With HSE06+D3, we obtain for a 2D sheet of MgBrAt [C2/m, monoclinic] (2L) a calculated bandgap of 3.74 eV.
Calculations on scandium hafnium phosphide (ScHfP2) [R-3m, rhombohedral] with HSE12s yield a calculated bandgap of 0.00 eV.
Calculations on Ga6P5Sb [Cm, monoclinic] with PBEsol yield a calculated bandgap of 0.43 eV.
Calculations on the (001) surface of MgSi2O5 [Cmcm] (19.2 Å film) with HSE06 yield a calculated bandgap of 5.29 eV.
Calculations on Zr2TaTe6 [C2/m] with HISS yield a calculated bandgap of 0.00 eV.
Calculations on the (100) surface of Cd4ZnS4Te [Imm2] (8.3 Å film) with LDA yield a calculated bandgap of 0.91 eV.
Calculations on the (110) surface plane of Hf-Zr-Ag compound HfZrAg2 [P4mm, tetragonal] (9.7 Å thick layer) with WC yield a calculated bandgap of 0.00 eV.
Calculations on Hg4TeSO8 [P2, monoclinic] with LDA yield a calculated bandgap of 1.08 eV.
With HSE12s, we obtain for the (001) surface plane of strontium rhodium arsenide (SrRh2As2) [P21/c, monoclinic] (16.7 Å thick layer) a calculated bandgap of 0.00 eV.
With N12, we obtain for NiGe4 [P4/nbm] a calculated bandgap of 0.00 eV.
Calculations on strontium indium aluminum telluride (SrInAlTe4) [P4/nbm, tetragonal] with WC yield a calculated bandgap of 0.74 eV.
Calculations on the (11-20) surface plane of Sr-Mg-Pd compound SrMgPd2 [R-3m, rhombohedral] (13.5 Å thick layer) with BEEF-vdW yield a calculated bandgap of 0.00 eV.
With r2SCAN, we obtain for the (110) surface plane of polar orthorhombic zirconia (3.6 Å thick layer) a calculated bandgap of 3.89 eV. Experiment gives ZrO2 (phase not stated) a band gap of 5.8 eV (gate oxide).
With HSE06+D3(BJ), we obtain for a 2D sheet of CuAs2Se [P3m1, trigonal] (2L) a calculated bandgap of 0.00 eV.
Calculations on Hf3ZrSe4H8 [R3m, rhombohedral] with r2SCAN0 yield a calculated bandgap of 1.78 eV.
With HSE06, we obtain for the (10-10) surface plane of Y-Pt-Pd-Sn compound Y3PtPd2Sn3 [P-62m, hexagonal] (6.4 Å thick layer) a calculated bandgap of 0.00 eV.
With r2SCAN, we obtain for palmierite-type Sr3P2O8 a calculated bandgap of 6.44 eV.
Calculations on W3Si4 [I4/mmm] with r2SCAN yield a calculated bandgap of 0.00 eV.
With HSEsol, we obtain for a (100) film of CsBi2F7 (about 7 Å thick (on the ordered crystal's own axes), with Br for the outermost F) a calculated bandgap of 4.36 eV.
Calculations on the (001) surface of ScTi3 [Cmcm] (9.3 Å film) with r2SCAN+rVV10 yield a calculated bandgap of 0.00 eV.
Calculations on the (11-20) surface plane of Al2BP2As [P3m1, trigonal] (9.2 Å thick layer) with LDA yield a calculated bandgap of 0.55 eV.
Calculations on the (11-20) surface of SnHgS2 [R-3m] (3.6 Å film) with HSE06 yield a calculated bandgap of 2.71 eV.
With HSE06, we obtain for the (110) surface plane of Ba-La-Zn compound BaLa2Zn3 [P4/mmm, tetragonal] (10.7 Å thick layer) a calculated bandgap of 0.00 eV.
With HSE12, we obtain for VSn2 [P6222] a calculated bandgap of 0.00 eV.
With HSE06, we obtain for the Hf-Nb-Ga compound HfNb2Ga3 [P2/m, monoclinic] a calculated bandgap of 0.00 eV.
Calculations on a (100) film of Pt2Al (about 11 Å thick, with Pd for the outermost Pt) with HSE06 yield a calculated bandgap of 0.00 eV.
Calculations on indium tantalum niobium oxide (In2TaNbO8) [P2, monoclinic] with HSE06 yield a calculated bandgap of 5.02 eV.
Calculations on PbO2 (lead dioxide) [Pnma, orthorhombic] with HSEsol+SOC (remark: doubtful) yield a calculated bandgap of 0.45 eV. As measured, PbO2 (β, P42/mnm) has an optical gap of 1.7 eV.
With HSE12s, we obtain for the (001) surface plane of ruthenium aluminum phosphide (Ru6Al5P) [Immm, orthorhombic] (12.5 Å thick layer) a calculated bandgap of 0.00 eV.
With HISS, we obtain for the (11-20) surface plane of indium gallium telluride (In3GaTe4) [R-3m, rhombohedral] (4.3 Å thick layer) a calculated bandgap of 1.20 eV.
With HSE06, we obtain for NaAg3ZrSe2S2 [Cmm2, orthorhombic] a calculated bandgap of 2.17 eV.
Calculations on the (11-20) surface plane of corundum-type gallium oxide (7.5 Å thick layer) with PBEsol yield a calculated bandgap of 1.62 eV. Measurements on bulk Ga2O3 (α, corundum, R-3c) find a band gap of 5.1 eV.